Computed values

According to WC, neutral antisite N on the C sublattice in Ti$_{3}$CN$_{2}$ [Immm, #71] (30-atom supercell, elemental reference states) (remark: doubtful: it includes the strain energy of another functional's geometry) has a formation energy of -2.35 eV.
According to PBE+SOC, Pb substituting for In in wurtzite InSb [P63mc] (25% Pb) has a theoretical gap between filled and empty levels of 0.000 eV.